Q: What does PBEsol+DMFT give for TiSrSi₂O₇ in Cmcm?
A: The maximum long-time d-shell magnetic moment in the paramagnetic phase is 0.000 Bohr magnetons and the maximum instantaneous local moment of a d shell is 1.205 Bohr magnetons.

Task: estimate the DFT-r2SCAN result for neutral germanium on the boron site in Ir₂Ba₂BGe₂ in C2/m (28-atom simulation cell, with respect to the elemental phases).
Answer: E_form 0.8 eV

Q: What does DFT-HSE06 give for carbon substituting for nitrogen (site 2 of 3) in Ti₈N₄O in P4̄m2 (site fraction 1/8)?
A: The density of electronic states g(E) within roughly 0.4 eV on either side of the Fermi level is 0.415 states/eV per atom.

Q: What does DFT-r2SCAN give for a neutral gallium monovacancy (next to 4 Sb) in Ga₃InN₂Sb₂ in R3m (32-site supercell)?
A: The mean outward displacement of first-shell atoms from the defect site is -0.337 Å and the displacement d_max of the most displaced host atom is 0.381 Å.

Q: What does DFT-PBEsol give for TlKCl₄ in I4₁/a?
A: The calculated band gap is 2.3 eV.

Task: estimate the DFT-r2SCAN result for a neutral tantalum monovacancy (next to 8 W) in RuW₃Ta₄ in Pmmm (32-site supercell).
Answer: mean outward displacement of first-shell atoms from the defect site -0.044 Å and displacement d_max of the most displaced host atom 0.058 Å

Task: estimate the DFT-HSE06 result for germanium substituting for molybdenum in α-MoO₃ in Pnma (Ge doping level: 25%).
Answer: calculated gap between the highest occupied and lowest unoccupied levels 1.203 eV, net spin magnetisation per cell 2 Bohr magnetons and highest spin magnetic moment among all atomic sites 0.853 Bohr magnetons

Task: estimate the DFT-PBEsol result for a neutral gallium monovacancy in Ga₂CuSc₂ in P4/mbm (30-atom simulation cell, with respect to the elemental phases).
Answer: E_form 2.0 eV